DFT results

[r2SCAN] TaSiC2 (space group R3m): density of states within about 0.2 eV of the Fermi level = 0.361 states/eV per atom, mean Fermi velocity = 3.793 10⁵ m/s
[PBE] Zr (space group Ibam): density of states within about 0.2 eV of the Fermi level = 1.044 states/eV per atom
[LDA] NbN (space group Fm-3m): density of states within about 0.2 eV of the Fermi level = 0.495 states/eV per atom, mean Fermi velocity = 8.235 10⁵ m/s
[r2SCAN] Ti3Ga (space group I4/mmm): density of states within about 0.2 eV of the Fermi level = 0.803 states/eV per atom, mean Fermi velocity = 2.724 10⁵ m/s